transition-state theory on r²SCAN+rVV10 run on single Ir adatom at an Al-substituted A-type step of Ir(111), with every second edge atom replaced by Al (remark: this method missed its lab check on barriers; the adatom is metastable, as it's lower once it enters or rearranges the surface; the added element's arrangement is assumed; the prefactor is assumed, and may be tenfold off; only a scale, as the barrier is under 3 kT) finished: step-edge exchange rate per path for adatom descent at 400 °C = 2.2e+11 s⁻¹
PBE0-D3(BJ) run on gas-phase reaction SnH3(OtBu) → SnH3(OH) + Me2C=CH2 finished: size of the imaginary frequency along the reaction coordinate at the transition state = 1711 cm⁻¹, transition-state C-H bond length (bond being broken) = 1.332 angstrom, transition-state O-C bond length (bond being broken) = 1.993 angstrom, length of the incipient O-H bond at the first-order saddle point = 1.287 angstrom
rev-vdW-DF2 on r²SCAN+rVV10 geometries run on hydrogenated amorphous silicon carbide (SiC:H) with 42% H (modelled as Si40C44H60), reaction Si-Si + HF → Si-F + H-Si of one molecule with one Si-Si bond, at one 2.48 Å bond picked as typical, with the attacked Si bonded to 3 C and 1 Si, and the leaving Si to 3 C and 1 Si at angles of 99°, 107° and 110° to the bond (remark: not checked against measurements; the glass is a bond-switching model) finished: energy of the pre-reaction complex relative to the gas-phase molecule and the bare glass = -0.35 eV
r²SCAN+rVV10 run on amorphous HfO2 with 6.7 OH per nm², reaction O-H* + Hf(OtBu)4 → O-Hf(OtBu)3* + tBuOH (Hf(OtBu)4 = tetrakis(tert-butoxo)hafnium) at a full inhibitor layer of bis(dimethylamino)dimethylsilane (bound by SiMe2(NMe2)2 + H* → SiC4H12N* + C2H7N; 1.7 per nm²), less one molecule per cell,, 1.19 nm² cell (remark: not checked against measurements; one patch of a glass that a learned potential made) finished: transition-state energy relative to the separated reactants = -1.04 eV, ΔETS = ETS(with inhibitor) − ETS(without inhibitor), best site on each surface = 1.04 eV, energy of the adsorbed products relative to the separated reactants = -1.42 eV, reaction energy between isolated reactants and isolated products = -1.03 eV